According to r²SCAN molecular dynamics, a recoiling C atom in SiC in P63mc (4H polytype, on one of the polytype's inequivalent sites, bonded to 4 Si, 192-atom cell at 0 K, kicked about 3° off the line of one of its bonds, towards that neighbour, 3° from pointing at a bonded neighbour, 68° from the c axis, on a line that passes 0.1 Å from the Si atom 1.9 Å ahead) has a maximum kinetic energy of any atom other than the PKA at a recoil energy of 35.7 eV of 21.6 eV, a maximum kinetic energy of any atom other than the PKA at a recoil energy of 39.1 eV of 24.1 eV and a maximum kinetic energy of any atom other than the PKA at a recoil energy of 42.8 eV of 26.8 eV. According to r²SCAN molecular dynamics, a recoiling As atom in GaAs in F-43m (bonded to 4 Ga, 144-atom cell at 0 K, kicked about 3° off [-1-1-1], 3° from pointing at a bonded neighbour, on a line that passes 0.1 Å from the Ga atom 2.5 Å ahead) has a maximum kinetic energy of any atom other than the PKA at a recoil energy of 6.91 eV of 4.4 eV, a maximum kinetic energy of any atom other than the PKA at a recoil energy of 8.29 eV of 5.4 eV, a maximum kinetic energy of any atom other than the PKA at a recoil energy of 9.95 eV of 6.8 eV, a maximum kinetic energy of any atom other than the PKA at a recoil energy of 10.9 eV of 7.5 eV and a maximum kinetic energy of any atom other than the PKA at a recoil energy of 11.9 eV of 8.4 eV. According to r²SCAN molecular dynamics, a recoiling Hf atom in HfO2 (monoclinic baddeleyite structure, axes a < b < c, β = 99°, bonded to 7 O, 192-atom cell at 0 K, kicked along [1 0.27 -0.19], 39° from pointing at a bonded neighbour, on a line that passes 0.9 Å from the O atom 4.3 Å ahead) has a maximum kinetic energy of any atom other than the PKA at a recoil energy of 9.95 eV of 0.6 eV, a maximum kinetic energy of any atom other than the PKA at a recoil energy of 14.3 eV of 0.8 eV, a maximum kinetic energy of any atom other than the PKA at a recoil energy of 17.2 eV of 0.9 eV, a maximum kinetic energy of any atom other than the PKA at a recoil energy of 20.6 eV of 1.2 eV, a maximum kinetic energy of any atom other than the PKA at a recoil energy of 24.8 eV of 1.4 eV and a maximum kinetic energy of any atom other than the PKA at a recoil energy of 29.7 eV of 1.8 eV. According to r²SCAN molecular dynamics, a recoiling Si atom in Si in Fd-3m, No. 227 (struck atom bonded to 4 Si, 144 atoms per cell, 0 K, momentum transfer along [1 0.28 0.54], 26° off the direction to a bonded atom, Si lying 2.1 Å downrange at a lateral offset of 1.0 Å) has a maximum kinetic energy of any atom other than the PKA at a recoil energy of 6.91 eV of 3.0 eV, a maximum kinetic energy of any atom other than the PKA at a recoil energy of 8.29 eV of 3.4 eV, a maximum kinetic energy of any atom other than the PKA at a recoil energy of 9.95 eV of 4.0 eV, a maximum kinetic energy of any atom other than the PKA at a recoil energy of 11.9 eV of 4.8 eV, a maximum kinetic energy of any atom other than the PKA at a recoil energy of 14.3 eV of 5.7 eV and a maximum kinetic energy of any atom other than the PKA at a recoil energy of 17.2 eV of 6.7 eV. At the r²SCAN molecular dynamics level, a recoiling Al atom in Al2O3 (corundum-type, 6-fold O coordination, 190-atom cell, T = 0 K, launched along [1 -0.12 -0.88 -0.05] at 38° to the vector to a bonded neighbor, aimed to pass 0.8 Å from the Al atom 2.7 Å ahead) shows a maximum kinetic energy of any atom other than the PKA at a recoil energy of 11.9 eV of 1.7 eV, a maximum kinetic energy of any atom other than the PKA at a recoil energy of 14.3 eV of 2.2 eV, a maximum kinetic energy of any atom other than the PKA at a recoil energy of 17.2 eV of 2.9 eV, a maximum kinetic energy of any atom other than the PKA at a recoil energy of 20.6 eV of 3.7 eV, a maximum kinetic energy of any atom other than the PKA at a recoil energy of 24.8 eV of 5.0 eV and a maximum kinetic energy of any atom other than the PKA at a recoil energy of 29.7 eV of 6.4 eV. According to r²SCAN molecular dynamics, a recoiling N atom in Si3N4 (β-Si3N4 structure, off the threefold axes, bonded to 3 Si, 182-atom cell at 0 K, kicked about 3° off [0001], 34° from pointing at a bonded neighbour, on a line that passes 0.1 Å from the N atom 2.9 Å ahead) has a maximum kinetic energy of any atom other than the PKA at a recoil energy of 27.1 eV of 4.7 eV and a maximum kinetic energy of any atom other than the PKA at a recoil energy of 29.7 eV of 5.0 eV. According to r²SCAN molecular dynamics, a recoiling Si atom in SiO2 (α-quartz phase, primary knock-on atom with 4 bonds to O, 180 atoms, T = 0 K, initial velocity along [-0.76 1 -0.24 0.7] at 9° to one of its bond vectors, aimed 0.2 Å off the O atom 1.6 Å ahead) has a maximum kinetic energy of any atom other than the PKA at a recoil energy of 11.9 eV of 5.6 eV, a maximum kinetic energy of any atom other than the PKA at a recoil energy of 14.3 eV of 6.9 eV, a maximum kinetic energy of any atom other than the PKA at a recoil energy of 17.2 eV of 8.6 eV, a maximum kinetic energy of any atom other than the PKA at a recoil energy of 20.6 eV of 10.7 eV, a maximum kinetic energy of any atom other than the PKA at a recoil energy of 24.8 eV of 13.3 eV and a maximum kinetic energy of any atom other than the PKA at a recoil energy of 27.1 eV of 14.7 eV. According to r²SCAN molecular dynamics, a recoiling O atom in MgO in Fm-3m (bonded to 6 Mg, 184-atom cell at 0 K, kicked about 3° off [111], 53° from pointing at a bonded neighbour, on a line that passes 0.2 Å from the Mg atom 3.6 Å ahead) has a maximum kinetic energy of any atom other than the PKA at a recoil energy of 35.7 eV of 14.9 eV, a maximum kinetic energy of any atom other than the PKA at a recoil energy of 42.8 eV of 21.0 eV, a maximum kinetic energy of any atom other than the PKA at a recoil energy of 51.4 eV of 28.2 eV, a maximum kinetic energy of any atom other than the PKA at a recoil energy of 61.6 eV of 36.4 eV, a maximum kinetic energy of any atom other than the PKA at a recoil energy of 67.5 eV of 41.1 eV and a maximum kinetic energy of any atom other than the PKA at a recoil energy of 74 eV of 46.2 eV. According to r²SCAN molecular dynamics, a recoiling Ge atom in ordered Si0.5Ge0.5 in F-43m, No. 216 (struck atom bonded to 4 Si, 144 atoms per cell, 0 K, momentum transfer along [0.32 -0.48 1], 26° off the direction to a bonded atom, Si lying 2.2 Å downrange at a lateral offset of 1.1 Å) has a maximum kinetic energy of any atom other than the PKA at a recoil energy of 6.91 eV of 2.3 eV, a maximum kinetic energy of any atom other than the PKA at a recoil energy of 8.29 eV of 2.8 eV, a maximum kinetic energy of any atom other than the PKA at a recoil energy of 9.95 eV of 3.4 eV, a maximum kinetic energy of any atom other than the PKA at a recoil energy of 11.9 eV of 4.1 eV, a maximum kinetic energy of any atom other than the PKA at a recoil energy of 14.3 eV of 4.9 eV and a maximum kinetic energy of any atom other than the PKA at a recoil energy of 15.7 eV of 5.4 eV. At the r²SCAN molecular dynamics level, a recoiling Ge atom in Ge in Fd-3m, No. 227 (144-atom cell, T = 0 K, struck atom bound to 4 Ge atoms, initial momentum tilted about 3° from [110] and 37° from the direction of a bonding partner, Ge atom 4.0 Å forward along the recoil axis at a lateral offset of 0.2 Å) shows a maximum kinetic energy of any atom other than the PKA at a recoil energy of 20.6 eV of 3.8 eV, a maximum kinetic energy of any atom other than the PKA at a recoil energy of 24.8 eV of 4.2 eV, a maximum kinetic energy of any atom other than the PKA at a recoil energy of 29.7 eV of 4.6 eV, a maximum kinetic energy of any atom other than the PKA at a recoil energy of 32.6 eV of 5.0 eV and a maximum kinetic energy of any atom other than the PKA at a recoil energy of 35.7 eV of 6.2 eV. At the r²SCAN molecular dynamics level, a recoiling C atom in C in Fd-3m, No. 227 (struck atom bonded to 4 C, 184 atoms per cell, 0 K, momentum transfer along [-1 0.19 0], 47° off the direction to a bonded atom, C lying 3.5 Å downrange at a lateral offset of 0.7 Å) shows a maximum kinetic energy of any atom other than the PKA at a recoil energy of 35.7 eV of 4.1 eV. At the r²SCAN molecular dynamics level, a recoiling N atom in AlN in P6_3mc, No. 186 (hexagonal wurtzite lattice, struck atom bound to 4 aluminum atoms, cell of 192 atoms at 0 K, knocked in the [0.19 0.81 -1 0.17] direction, 14° from heading straight for a bonded atom, initial line of flight missing the aluminum atom 1.8 Å ahead by 0.4 Å) shows a maximum kinetic energy of any atom other than the PKA at a recoil energy of 11.9 eV of 5.6 eV, a maximum kinetic energy of any atom other than the PKA at a recoil energy of 14.3 eV of 7.0 eV, a maximum kinetic energy of any atom other than the PKA at a recoil energy of 17.2 eV of 8.6 eV, a maximum kinetic energy of any atom other than the PKA at a recoil energy of 20.6 eV of 10.6 eV, a maximum kinetic energy of any atom other than the PKA at a recoil energy of 24.8 eV of 13.1 eV and a maximum kinetic energy of any atom other than the PKA at a recoil energy of 29.7 eV of 16.0 eV.